Simulation summary

Task: estimate the DFT-LDA result for Zr3HfO8 (P4/mmm) (at 1.5 GPa).
Answer: electron effective mass m* 0.77 m₀

Q: What does vdW-DF-cx give for TlNbSe2Te2 (P-6m2)?
A: The calculated bandgap is 0.00 eV.